Simulation summary

WTaS2Se2, ultrathin sheet, +1% biaxial strain in its plane / PW91 / calculated E_gap 0.00 eV
Cd2Zn3S3Se2 in R3m, -3% uniaxial strain along [0001] / r2SCANh / calculated E_gap 2.44 eV